DFT results

Formula, Case, Theory, Remark, Result
interstitial H near the interface of amorphous SiO2 on monolayer MoS2, "5.1 Å into the amorphous SiO2 from interface 2, bonded to 1 O at charge +1, bonded to 1 Si at charge -1", HISS, one site in one model; its depth differs with its charge; the same calculation in HSE06 missed its lab check, "effective electron correlation energy, U_eff, of the defect in charge state 0 -0.95 eV"
interstitial Na near the interface of SiO2 on Si3N4, "4.4 Å into the amorphous Si3N4 from interface 2, bonded to 4 N at charge +1, bonded to 4 N at charge -1", TASK, one site in one model; the same calculation in HSE06 missed its lab check, "effective electron correlation energy, U_eff, of the defect in charge state 0 -1.55 eV"
near-interface Si vacancy at nitrided SiO2 on the polar faces of 4H-SiC, "3.8 Å into the 4H-SiC from interface 2, the C face, (000-1), of 4H-SiC against nitrided SiO2, at a site bonded to 4 C", HSE06, one site in one model; the defect moves or rebonds away from this site; its rebonding leaves an atom further out short of a bond; this method missed its lab check, "effective electron correlation energy, U_eff, of the defect in charge state +1 0.98 eV; effective electron correlation energy, U_eff, of the defect in charge state 0 -0.21 eV"
N replacing O near the interface of an amorphous Al2O3 layer on amorphous InGa3Zn2O8, "at a depth of 0.7 Å in amorphous Al2O3 from interface 1, 3-fold coordinated by Al", HISS, one site in one model; includes a wider rearrangement of the stack; not converged with the cell's size; an unsure charge correction; its depth differs with its charge; the same calculation in HSE06 missed its lab check, "effective electron correlation energy, U_eff, of the defect in charge state +4 1.30 eV; effective electron correlation energy, U_eff, of the defect in charge state +3 -1.96 eV"
interface-adjacent O vacancy for o-Hf0.5Zr0.5O2(100) on a-Al2O3, "at a depth of 2.3 Å in amorphous Al2O3 from interface 1, 3-fold coordinated by Al", HSE06, one site in one model; a lower structure may be missing; this method missed its lab check, "effective electron correlation energy, U_eff, of the defect in charge state +1 -1.01 eV"
interstitial O in amorphous In-Ga-O with an In/Ga atomic ratio of 2/1, "where the defect of charge 0 is a peroxide species, first O coordinated to Ga at 1.92 Å and In at 2.18 Å, second to In at 2.15 and 2.26 Å", HSE06 (relaxed in HSE06), "a learned potential made the glass; not checked against measurements, and a related check on crystals missed; one site in one model", correlation energy U -0.93 eV
S substituting for O near the interface of amorphous Al2O3 on single-layer MoS2, "at a depth of 6.6 Å in amorphous Al2O3 from interface 1, 3-fold coordinated by Al", TASK, one site in one model; includes a wider rearrangement of the stack; the same calculation in HSE06 missed its lab check, "effective electron correlation energy, U_eff, of the defect in charge state +1 -2.68 eV"
interstitial O atom in the vicinity of the a-HfO2/a-Al2O3 interface, "d = 1.8 Å from interface 1 into a-HfO2, first shell: 2 Al / 1 O (charge +2), 4 Al (charge -2)", HISS, one site in one model; the defect moves or rebonds away from this site; its depth differs with its charge; the same calculation in HSE06 missed its lab check, "effective electron correlation energy, U_eff, of the defect in charge state +1 -0.42 eV"
an interstitial O2 molecule in amorphous In-Ga-Zn oxide (In:Ga:Zn = 2:1:2), "at a site beside a void where it rests at charge 0 as a triplet O2 molecule, with O bonded to no metal, and O bonded to no metal", HSE06, "a learned potential made the glass; not checked against measurements, and a related check on crystals missed; one site in one model; includes a lasting rearrangement of the glass", correlation energy U -0.64 eV
interstitial H atom near the interface of a SiO2 layer on Si(111), "depth of 5.2 Å in amorphous SiO2 from interface 1, 1 H neighbor(s) in charge state +1, 1 H neighbor(s) in charge state -1", TASK, one site in one model; its rebonding leaves an atom further out short of a bond; the defect moves or rebonds away from this site; the same calculation in HSE06 missed its lab check, "effective electron correlation energy, U_eff, of the defect in charge state 0 0.82 eV"
O vacancy near the interface of monoclinic ZrO2 with its (001) face on amorphous SiO2, "1.8 Å into monoclinic ZrO2 from interface 2, site bonded to 3 Zr", TASK, one site in one model; not converged with the cell's size; the same calculation in HSE06 missed its lab check, "effective electron correlation energy, U_eff, of the defect in charge state +1 0.14 eV"
Zn replacing Hf near the interface of an amorphous HfO2 layer on amorphous In3GaZn2O8, "at a depth of 2.5 Å in amorphous HfO2 from interface 2, 7-fold coordinated by O", TASK, one site in one model; includes a wider rearrangement of the stack; involves a charge at which the stack's own anions bond to each other; the same calculation in HSE06 missed its lab check, "effective electron correlation energy, U_eff, of the defect in charge state -1 -0.62 eV"